Calculated properties

| formula | symmetry | system | method | remark | result |
|---|---|---|---|---|---|
| Ti(cyclo[CCHCHCHCHCH])(C6H6) adsorbed on Si-terminated C49-TiSi2(021) (axes a < c < b) | - | - | r²SCAN+rVV10//rev-vdW-DF2 | the same calculation in rev-vdW-DF2 missed its lab check | formation energy (against Ti(s), CH4(g) and H2(g)) 12.29 eV |
| CH2NC adsorbed on Mo/N-terminated β-Mo2N(001) | - | - | rev-vdW-DF2 | this method missed its lab check; the program warned about an electronic state | formation energy (against CH4(g), NH3(g) and H2(g)) 1.86 eV |
| CF2C(O)CC(CF3)O adsorbed on Ir(211) | - | - | r²SCAN+rVV10//rev-vdW-DF2 | the same calculation in rev-vdW-DF2 missed its lab check | formation energy (against H2O(g), CH4(g), HF(g) and H2(g)) 8.77 eV |
| Mo(321) with adsorbed Mo(C6H6) | - | - | optB88-vdW//rev-vdW-DF2 | the same calculation in rev-vdW-DF2 missed its lab check | formation energy (against Mo(s), CH4(g) and H2(g)) 4.41 eV |
| interstitial Cl in amorphous In-Ga-Zn oxide (In:Ga:Zn = 1:4:1) | - | at a site where it rests at charge -1 as a chloride ion, with Cl bonded to Ga at 2.40 Å, In at 2.63 Å, In at 2.91 Å, Fermi level at the conduction band minimum, against ½Cl2 | r²SCAN | a learned potential made the glass; not checked against measurements; one site in one model | formation energy (charge -1) -0.95 eV |
| Ni(CO)3/NiSi2(111) (Si-terminated) | - | - | rev-vdW-DF2 | this method missed its lab check | formation energy (against Ni(s), CH4(g), H2O(g) and H2(g)) 5.14 eV |
| a vacancy of Zr in amorphous ZrB2 | - | mean over sites | r²SCAN | not checked against measurements; a learned potential made the glass; sites were chosen for an easy hop of the host's atom | formation energy (against bulk Zr) 4.20 eV |
| MoSi2 | I4/mmm | neutral vacancy on the Si sublattice, rich limits from the elemental reference phases or the onset of spontaneous vacancy formation, neglecting secondary compound phases | RPBE on r²SCAN geometries | not checked against measurements; may not be converged with the cell's size | formation energy (Mo-rich) 1.46 eV; formation energy (Si-rich) 2.15 eV |
| Al/Co-terminated CoAl(110) with adsorbed Al(C2H5)Cl | - | - | r²SCAN+rVV10//rev-vdW-DF2 | the same calculation in rev-vdW-DF2 missed its lab check; the slab's lower magnetic state isn't used | formation energy (against Al(s), CH4(g), HCl(g) and H2(g)) -1.59 eV |
| interstitial H near the interface of SiO2 on the polar faces of 4H-SiC | - | 0.6 Å into the amorphous SiO2 from interface 1, the Si face, (0001), of 4H-SiC against SiO2, bonded to 1 Si at charge +1, bonded to 1 Si at charge -1, Fermi level at the VBM of 4H-SiC, against H2 molecules | HISS | one site in one model; not checked against measurements | formation energy (charge +1) -1.86 eV; formation energy (charge 0) -0.22 eV; formation energy (charge -1) 2.55 eV |
| NH2NH adsorbed on Rh(211) precovered with 9.4 NH per nm² | - | 1.07 nm² cell | rev-vdW-DF2 | this method missed its lab check on clean surfaces | formation energy (against NH3(g) and H2(g)) 1.36 eV; change in adsorption energy from the clean surface (positive if weaker) 1.06 eV |
| cyclo[CCCCHCH] adsorbed on Al/Ir-terminated IrAl(110) | - | - | RPBE//rev-vdW-DF2 | the same calculation in rev-vdW-DF2 missed its lab check | formation energy (against CH4(g) and H2(g)) 9.41 eV |
| Cl interstitial in amorphous In-Ga-O (In:Ga = 2:1) | - | site where it relaxes to chloride at q = -1, with Cl–In bonds of 2.44 and 2.74 Å, Fermi level at the CBM, referenced to ½Cl2 | HISS | a learned potential made the glass; not checked against measurements; one site in one model; includes a lasting rearrangement of the glass | formation energy (charge -1) -1.74 eV |
| Ir(CH2CHCH) adsorbate on IrSi(011) with Si termination, indexed with axes b < a < c | - | - | RPBE//rev-vdW-DF2 | the same calculation in rev-vdW-DF2 missed its lab check | formation energy (against Ir(s), CH4(g) and H2(g)) 4.19 eV |
| Ru(10-11) with adsorbed CHC | - | - | r²SCAN+rVV10//rev-vdW-DF2 | the same calculation in rev-vdW-DF2 missed its lab check | formation energy (against CH4(g) and H2(g)) 1.64 eV |
| Ni(cyclo[CCHCHCHCH]) adsorbed on Al/Ni-terminated NiAl(110) | - | - | RPBE//rev-vdW-DF2 | the same calculation in rev-vdW-DF2 missed its lab check | formation energy (against Ni(s), CH4(g) and H2(g)) 7.61 eV |